PdAuSn (space group No. 160) by PET-OMat-S (machine-learned potential) (remark: without LO-TO splitting) -> top zone-centre optical mode 144 1/cm
CaLaGaSi (space group No. 38) by PBEsol (remark: without LO-TO splitting) -> top zone-centre optical mode 288 1/cm
C8H32N4O16P4 (space group No. 82), at 4 GPa by rVV10 (remark: without LO-TO splitting) -> top zone-centre optical mode 3342 1/cm
LaPtGeSi (space group No. 63) by PET-OMat-S (machine-learned potential) (remark: without LO-TO splitting) -> top zone-centre optical mode 326 1/cm
MnPt6Ni (space group No. 123) by PET-OMat-S (machine-learned potential) (remark: without LO-TO splitting) -> top zone-centre optical mode 200 1/cm
TiAg2Al5 (space group No. 139) by HSE12 (remark: without LO-TO splitting) -> top zone-centre optical mode 337 1/cm
Ag3CuIn2 (space group No. 38) by SevenNet-l3i5 (machine-learned potential) (remark: without LO-TO splitting) -> top zone-centre optical mode 155 1/cm
CdSnCl6 (space group No. 149) by MACE-MPA-0 (machine-learned potential) (remark: without LO-TO splitting) -> top zone-centre optical mode 302 1/cm
Y2Ni3MnGe4 (space group No. 115) by MACE-MPA-0 (machine-learned potential) (remark: without LO-TO splitting) -> top zone-centre optical mode 252 1/cm
Pt5Al (space group No. 123) by PET-OMat-S (machine-learned potential) (remark: without LO-TO splitting) -> top zone-centre optical mode 337 1/cm
C2H7ClN4O5 (space group No. 14) by HSE06+D3(BJ) (remark: without LO-TO splitting) -> top zone-centre optical mode 3689 1/cm
ScPb2NbO6 (space group No. 38) by PBEsol (remark: without LO-TO splitting) -> top zone-centre optical mode 733 1/cm
Y2TiCu6 (space group No. 191) by PBEsol (remark: without LO-TO splitting) -> top zone-centre optical mode 264 1/cm
ScPd2Al3 (space group No. 191) by r2SCAN (remark: without LO-TO splitting) -> top zone-centre optical mode 506 1/cm
Cs2SH2Br4 (space group I4/mmm) by PBEsol (remark: without LO-TO splitting) -> top zone-centre optical mode 1494 1/cm
FeMg5Cd (space group Ama2) by SevenNet-l3i5 (machine-learned potential) (remark: not the ground state; without LO-TO splitting) -> top zone-centre optical mode 278 1/cm